First-principles data

Zn2GaNO2 (Cmc2_1) by HSE => unit cell dimension a 9.638 angstrom, b-axis lattice constant 5.608 angstrom, lattice constant c 5.235 angstrom, density 5.785 g cm⁻³, mean nearest-neighbor separation 1.921 angstrom, separation of the closest pair of atoms 1.890 angstrom
Sc2O2ClBr (Pmm2) by r2SCAN+D3(BJ) (remark: doubtful) => directional harmonic mean hole mass ⟨1/mh*⟩⁻¹ 1.717 m0
TiCrAl4Ga2 (P4/mmm) by PBEsol+DMFT => largest paramagnetic-state d-shell local moment at long times 1.633 Bohr magnetons, largest instantaneous d-shell magnetic moment 2.474 Bohr magnetons
Fe2ZnAl(100) (I-4m2), 3.6 Å film by r2SCAN+rVV10 => DOS within ~0.2 eV of EF 0.600 states/eV per atom, maximum spin magnetic moment on a single atom 2.691 Bohr magnetons
Rb3K2AgSb2 (R-3m) by r²SCAN => unit cell dimension a 6.104 angstrom, lattice constant c 29.30 angstrom
InGa7Se4S4 (Pm), neutral Va(S) defect (site 2 of 4), 32-atom cell, from the pure elements by r2SCAN+D3(BJ) => energy of formation 3.56 eV
YGeS (P4/nmm), (101) surface, 17.2 Å film by GGA-PBEsol => surface energy σ 0.94 J m-2
Cu2Ge (P4/nmm), neutral Ge(i) defect, 24-atom cell, Cu-rich by HSE (remark: doubtful: it includes the strain energy of another functional's geometry) => energy of formation 1.04 eV
Cd2HgSe2Te(010) (Imm2), 11.1 Å film by r²SCAN => surface energy σ 0.28 J m-2
zeta′-Au5Sn by HSE12 => DOS within ~0.4 eV of EF 0.228 states/eV per atom
Pt4CuAl3 (C2/m), Ga(Al) defect (next to 4 Al and 8 Pt), 1 in 12 by r²SCAN => DOS within ~0.4 eV of EF 0.224 states/eV per atom
Hg2SSe(110) (I-42d), 8.5 Å film by r²SCAN => mean nearest-neighbor separation 2.524 angstrom, film thickness measured between the outermost atomic centers 6.922 angstrom, separation of the closest pair of atoms 2.481 angstrom
Ti2NbC2N (I4mm) by r²SCAN => DOS within ~0.4 eV of EF 0.324 states/eV per atom
NaCNS (Pnma), (010) surface, 10.0 Å film by LDA => calculated band gap 3.94 eV
Au3Ge2(100) (P-1), 4.9 Å film by HSE => calculated band gap 0.00 eV
Cd2Zn2S3Se (Fmm2) by r2SCANh => calculated largest spacing between adjacent energy levels near the Fermi level 2.309 eV, calculated energy gap between occupied and unoccupied states 2.309 eV